According to r²SCAN, Li4AgAl (Immm) has a theoretical E_gap of 0.00 eV.
At the HSE level, Sn(OH)Br (C2/m) shows a theoretical E_gap of 2.81 eV.